First-principles data

Q: What does r2SCAN meta-GGA give for intermetallic W₃Co₂Al₃ (P-62m) ((11-20) biaxial strain, ε = +2.4%)?
A: The strain perpendicular to the (11-20) plane is -2.565 %.

Task: estimate the r2SCAN meta-GGA result for Sn6GeSi5 (P3m1) (+1.5% biaxial strain in the (11-20) plane).
Answer: strain perpendicular to the (11-20) plane -1.115 %

Q: What does HSE06 hybrid DFT give for Ca₂TeF₂ (P-3m1) ((11-20) biaxial strain, ε = -0.5%)?
A: The strain perpendicular to the (11-20) plane is 0.510 %.

Task: estimate the r2SCAN meta-GGA result for NiAs-type PtSn ((11-20) biaxial strain, ε = +0.75%).
Answer: strain perpendicular to the (11-20) plane -0.908 %

Q: What does HSE06 hybrid DFT give for lead magnesium selenide (Pb₃Mg₂Se₅) (R-3m) ((11-20) biaxial strain, ε = +2%)?
A: The strain perpendicular to the (11-20) plane is -1.671 %.

Q: What does r2SCAN meta-GGA give for hexagonal Laves phase Mn2Co3Ge (P63/mmc) (-1.5% biaxial strain in the (11-20) plane)?
A: The strain perpendicular to the (11-20) plane is 1.056 %.

Q: What does r2SCAN meta-GGA give for alpha-Ta₂C ((11-20) biaxial strain, ε = -1.5%)?
A: The strain perpendicular to the (11-20) plane is 1.006 %.

Q: What does HSE06 hybrid DFT give for Cd3HgS2Se2 (R3m) (+1.6% biaxial strain in the (11-20) plane)?
A: The strain perpendicular to the (11-20) plane is -1.471 %.

Q: What does HSE06 hybrid DFT give for Cd₅Se₄Te (R3m) ((11-20) biaxial strain, ε = -0.5%)?
A: The strain perpendicular to the (11-20) plane is 0.474 %.

Q: What does r2SCAN meta-GGA give for IrO3 (R-3c) (+1% biaxial strain in the (11-20) plane)?
A: The strain perpendicular to the (11-20) plane is -0.420 %.

Q: What does HSE06+D3 give for S (P3221) (+4.5% biaxial strain in the (11-20) plane)?
A: The strain perpendicular to the (11-20) plane is -2.470 %.

Q: What does r2SCAN meta-GGA give for Pd2Si (P-62m) (-2% biaxial strain in the (11-20) plane)?
A: The strain perpendicular to the (11-20) plane is 3.088 %.